- cubic SnSi$_7$ (space group P-43m), under biaxial strain of -1% in the (001) plane: MS2 volume 21 Å³ per atom
- tetragonal Nd$_2$FeO$_4$ (space group I4/mmm): CHGNet 0.3.0 (machine-learned potential) lowest optical phonon at the zone centre (negative if imaginary) -87.81 cm⁻¹